| Formula | Space group | Case | Functional | Result |
|---|---|---|---|---|
| MgAgZn2 | P4/mmm | on the lattice of MgPdZn2 | vdW-DF-cx | average DOS within approximately ±0.2 eV of the Fermi level 0.277 states/eV per atom; Fermi-surface average of v_F 11.87 10⁵ m/s |
| VNb3C2N2 | P3m1 | - | WC | average DOS within approximately ±0.2 eV of the Fermi level 0.603 states/eV per atom |
| CaIrRuGe2 | I-4m2 | - | optB88-vdW | average DOS within approximately ±0.2 eV of the Fermi level 0.506 states/eV per atom |
| rutile IrO2 | - | +2% uniaxial strain along [100] | DFT-r2SCAN | average DOS within approximately ±0.2 eV of the Fermi level 0.483 states/eV per atom; direction-averaged ω_p 3.900 eV; ρ × λ (directional average) 11.99 10⁻¹⁶ Ω m²; strain energy per atom 1.392 meV atom⁻¹; σ (uniaxial, tension positive) 2.161 GPa |
| In4GaAsBi4 | Imm2 | on the lattice of In4GaAsSb4 | r2SCAN+D3(BJ) | average DOS within approximately ±0.2 eV of the Fermi level 0.035 states/eV per atom |
| FeCuN | P4/nmm | at 12 GPa | DFT-HSE06 | average DOS within approximately ±0.2 eV of the Fermi level 0.256 states/eV per atom; electron spin polarization in an energy window around E_F -17.43 %; maximum site-projected spin moment 3.700 μB |
| CoAuCu | P3m1 | - | HISS | average DOS within approximately ±0.2 eV of the Fermi level 0.233 states/eV per atom; electron spin polarization in an energy window around E_F -7.90 %; maximum site-projected spin moment 1.962 μB |
| CoCu2In2 | P3m1 | on the lattice of CoAu2In2 | DFT-r2SCAN | average DOS within approximately ±0.2 eV of the Fermi level 0.417 states/eV per atom; electron spin polarization in an energy window around E_F -32.97 %; maximum site-projected spin moment 1.944 μB |
| Ti2HfC | P6_3/mmc | - | r2SCAN+SOC | average DOS within approximately ±0.2 eV of the Fermi level 0.612 states/eV per atom |
| La2GaZn2Ge | P-6m2 | - | HSEsol+SOC | average DOS within approximately ±0.2 eV of the Fermi level 0.763 states/eV per atom |
| Y2Ni2Cu | Immm | - | v2-sregTM | average DOS within approximately ±0.2 eV of the Fermi level 0.596 states/eV per atom |
| MoCu | P63/mmc | - | DFT-HSE06 | average DOS within approximately ±0.2 eV of the Fermi level 0.774 states/eV per atom; Fermi-surface average of v_F 3.372 10⁵ m/s |